DFT results

When a neutral Ni vacancy (4-fold site) in CoNi5S8 [I-4m2] (28-atom cell) is calculated with DFT (r2SCAN), the near-Fermi-level density of states (DOS, window half-width ≈ 0.4 eV) is 0.510 states/eV per atom.
We ran r2SCAN-L on BaIrGe [P4/nmm] and found that its near-Fermi-level density of states (DOS, window half-width ≈ 0.2 eV) is 0.651 states/eV per atom.
We ran r2SCAN+D3(BJ) on Ti2N2O [Cmc21] and found that its theoretical energy gap is 2.44 eV.
When the point defect v_O^× (next to 2 Bi) in BaBi4O6Cl2 [I4/mmm] (26-atom host supercell) is calculated with HSE03, the near-Fermi-level density of states (DOS, window half-width ≈ 0.4 eV) is 0.087 states/eV per atom.
We ran mTASK on the point defect v_In^× in LaRhIn [P31m] (27-atom host supercell) and found that its near-Fermi-level density of states (DOS, window half-width ≈ 0.4 eV) is 0.618 states/eV per atom.
We ran DFT (r2SCAN) on the point defect N_O (site 2 of 2) in Sc2VAlO6 [R3] (4.17% N doping) and found that its total spin magnetic moment of the cell is 7 μ_B and its largest single-site spin moment (m_max) is 1.575 μ_B.
We ran HISS+SOC on the (11-20) surface of Th2N2S [P-3m1] (15.9 Å film) and found that its theoretical energy gap is 2.61 eV.
When a neutral Zr vacancy (site 1 of 2) in Hf3Zr2S9Se [P3m1] (45-atom cell, from the pure elements) is calculated with SevenNet-l3i5 (machine-learned potential) (remark: doubtful: it includes the strain energy of another functional's geometry), the defect formation energy is 6.58 eV.
When a (11-20)-oriented surface of In3Al2P3Sb2 [R3m] (8.4 Å thin film) is calculated with HSEsol, the theoretical energy gap is 1.56 eV.
We ran r2SCAN+SOC on a (110)-oriented surface of ThIrBi [F-43m] (9.6 Å thin film) and found that its ionisation energy is 3.54 eV.
We ran HSEsol on Mg4IrNiIn2 [P-6m2] and found that its near-Fermi-level density of states (DOS, window half-width ≈ 0.4 eV) is 0.398 states/eV per atom.
When the point defect v_Hf^× in HfTiZnGa [I-4m2] (pure-element reservoirs, 32-atom supercell) is calculated with DFT (r2SCAN), the defect formation energy is 1.71 eV.
We ran DFT (r2SCAN) on a film, in (11-20) orientation, of Fe6Co (t_film ≈ 10 Å, surface ∥ parent {321}_cubic, outermost Fe → Ru) and found that its work function φ is 4.62 eV.
When a film, in (110) orientation, of Sc2PdCu2 (slab thickness of about 12 Å, indexed in the ordered cell, Cu atoms nearest the surface replaced with Au) is calculated with hybrid DFT (HSE06), the theoretical energy gap is 0.00 eV.
When β-CuI [P-3m1] is calculated with SCAN, the conduction-band effective mass is 0.24 m_e. As measured, CuI (γ, zincblende, F-43m) has an electron mass of 0.3 m_e.
We ran DFT (r2SCAN) on a (110)-oriented surface of MnFe2Ni3 [Amm2] (7.4 Å thin film) and found that its near-Fermi-level density of states (DOS, window half-width ≈ 0.2 eV) is 0.704 states/eV per atom, its DOS spin polarization near E_F is -54.35 % and its largest single-site spin moment (m_max) is 4.055 μ_B.
We ran HSE12 on a (110)-oriented surface of GaAlBi2 [I-42d] (6.7 Å thin film) and found that its ionisation energy is 4.63 eV.
When Ti5Nb [Amm2] is calculated with r2SCAN+SOC, the near-Fermi-level density of states (DOS, window half-width ≈ 0.2 eV) is 1.189 states/eV per atom.
When a neutral Zn vacancy (next to 4 Pd and 4 Zn) in TiPdZn2 [F-43m] (32-atom cell, from the pure elements) is calculated with PET-MAD-S 1.6 (machine-learned potential), the defect formation energy is 1.75 eV.
We ran DFT (PBEsol) on CoPdPt7 [Fmm2] and found that its density ρ is 19.42 g/cm³, its mean nearest-neighbor separation is 2.693 Å, its a is 3.862 Å, its lattice parameter b is 11.65 Å, its lattice constant c is 11.64 Å and its average nearest-neighbor distance around Pt (CN = 12) is 2.746 Å.
We ran PET-OMat-S+D3(BJ) (machine-learned potential) on a (100)-oriented surface of BeZn3Se4 [I-42m] (13.8 Å thin film) and found that its specific surface energy is 1.26 J/m2.
We ran MACE-MPA-0 (machine-learned potential) on S substituting for O (4-fold site) in bridgmanite (MgSiO3) [Pnma] (1 in 24) and found that its substitutional energy is 6.23 eV.
We ran SCAN+rVV10 on a (100)-oriented surface of ScAsS [P4/nmm] (5.5 Å thin film) and found that its work function φ is 5.03 eV.
When a (001)-oriented surface of CaCoF4 [I41/a] (5.5 Å thin film) is calculated with hybrid DFT (HSE06), the mean nearest-neighbor separation is 1.983 Å, the z_max − z_min of the slab's atomic positions is 4.593 Å and the minimum distance between any two atoms is 1.914 Å.